Computed values

| Formula | Symmetry | Method | Result | measured |
|---|---|---|---|---|
| CrB-type NbB | - | linear response in r²SCAN | e-ph coupling parameter λ from the r²SCAN meta-GGA 0.25 | - |
| SnPtLu | P-62m, no. 189 | r²SCAN with the coupling to phonons | electronic heat capacity coefficient γel (r2SCAN functional) 2.55 mJ/(mol K²) | - |
| Sc2O3 | R-3c, no. 167 | r²SCAN with independent particles and HSE06's gap | Abbe coefficient 40.3; polarization-dependent absorption edge shift 0.01 eV; high-frequency dielectric constant ε∞ in the independent-particle approximation 3.97; photovoltaic efficiency limit for an absorber thickness of 500 nm 0.0 %; optical absorption coefficient α at 589 nm 0.00 per μm | Sc2O3 (Ia-3): electronic permittivity = 4 (square of refractive index) |
| CdCu2GeSe2S2 | C2, no. 5 | r²SCAN | density 5.19 g/cm3; energy above the convex hull of competing phases 12 meV per atom; crystal binding energy relative to isolated atoms 3.43 eV per atom | - |